At the ωB97X-D3(BJ) level, gaseous NH2⁻ (singlet, anion of: amino radical) shows a Hirshfeld charge on the N atom of -0.90 e and a Hirshfeld charge on each H atom of -0.05 e.

At the ωB97X-D3(BJ) level, gaseous NOI (name: iodooxonitrogen) shows a Hirshfeld charge on the N atom of 0.12 e, a Hirshfeld charge on the O atom of 0.03 e and a Hirshfeld charge on the I atom of -0.14 e.